Calculated properties

| Crystal | Space group | Case | Method | Remark | Result |
|---|---|---|---|---|---|
| bixbyite In$_2$O$_3$ | Ia-3 | Ti$_{\mathrm{In}}$-v$_{\mathrm{O}}$ complex, In sublattice position coordinated by 6 O atoms, mean separation 2.19 Å, total spin magnetization 1 μB (charge state +2), 0 μB (charge state +1), metastable state of the +1 defect | HISS | a lower state was found; one charge is never the lowest (negative U); the pair isn't bound at some charges; the host also self-traps holes; from an extrapolated curve; such barriers missed their lab check, and real ones can be far lower | Marcus capture barrier (hole capture at charge +1) 2.07 eV |
| overall reaction 5 Ti[N(CH$_3$)$_2$]4(g) + 6 Si$_2$Cl$_6$(g) → Ti$_5$Si$_3$(s) + 9 SiCl$_4$(g) + 20 CH$_3$NCH$_2$(g) + 10 H$_2$(g) | - | - | RPBE//rev-vdW-DF2 | this method missed its lab check, putting depositions too far uphill | electronic reaction energy 21.01 eV; reaction free energy with each gas at 1 bar (200 °C) -0.87 eV; reaction free energy with each gas at 1 bar (300 °C) -4.68 eV; reaction free energy with each gas at 1 bar (400 °C) -8.50 eV |
| HCl-mediated Al–O bond scission in the Al$_2$O$_3$ model cluster AlF$_2$(H$_2$O)-OAl(OH)$_2$(H$_2$O) in water | - | reactants plus 3 explicit H2O, preformed etchant complex conc. 1 M, incoming group attaches to the metal first | ωB97M-V/C-PCM//B3LYP-D4 | this method missed its lab check; the metal has fewer neighbors than in many solids, so may react far more easily than its film; the metal may hold too few waters; ωB97M-V's barriers on metals are below measured ones; forms with a further bridge, which can be much lower, were left out | Gibbs energy barrier at 25 °C (largest rise from the reactants or any minimum reached first) 60.8 kJ/mol; log10 of the Eyring rate per bond in s⁻¹ (25 °C, 1 mol/L of preassociated etchant) 2.1 |
| TaN | P-6m2 | Br migration by the interstitial mechanism, at rest Br takes a site of N and pushes that atom out | r²SCAN | not checked against measurements; the small cell strains the interstitial, raising its energy; the small cell strains the saddle, raising its energy; a lower path may have been missed; reaching this path from the most stable site may cost more | migration barrier for diffusion along [001] (without zero-point energy) 5.43 eV; migration barrier for diffusion along [001] (with zero-point energy) 5.41 eV |
| pristine Si(100) in the p(2×2) asymmetric-dimer structure | - | one impact of a neutral 25 eV C atom, impacting along the normal, in-plane distances 1.79 Å from the uppermost Si and 0.84 Å from an Si 1.4 Å below the top, at 0 K, when the force on the projectile peaks | r2SCAN+rVV10 on r2SCAN geometries | not checked against measurements; one trajectory, not a mean | potential energy (relative to the slab at rest and the projectile far away) 7.49 eV |
| the reaction SiH4* → SiH3* + H* on Si-terminated tetragonal MoSi2(112) precovered with 4.8 Cl per nm² | - | 1.24 nm² cell | harmonic transition-state theory on r2SCAN+rVV10//rev-vdW-DF2 | the same calculation in rev-vdW-DF2 missed its lab check on clean surfaces' barriers; the surface itself rearranges; the layer rearranges into a higher form than its reference, and a lower one may exist; the saddle has no imaginary mode on a rigid slab | log10 of the backward rate constant in s⁻¹ (300 °C, per site at unit coverages) 6.3 |
| elementary step SiH(CH$_3$)$_3$* → Si(CH$_3$)$_3$* + H* on Cl-covered Ir(111) with 7.8 preadsorbed Cl atoms per nm² | - | 1.03 nm² of surface per periodic cell | RPBE//rev-vdW-DF2 | the search may have missed a lower arrangement of the layer; the reactant is unbound in this method, so this means little | activation barrier from the adsorbed reactant 1.60 eV |
| monoclinic HfO$_2$ | - | Lu$_{\mathrm{Hf}}$-Lu$_{\mathrm{Hf}}$ complex, spin-polarized, total moment 0 μB at charge state 0 and 1 μB at charge state -1, not the lowest-energy structure but a metastable one at charge state -1 | HISS | one charge is never the lowest (negative U); one vibration describes it poorly; such values missed their lab check | effective phonon energy (charge 0, along the 0/-1 configuration coordinate) 62 meV; Huang Rhys factor (charge -1, from the geometry of charge 0) 110; effective phonon energy (charge -1, along the 0/-1 configuration coordinate) 39 meV |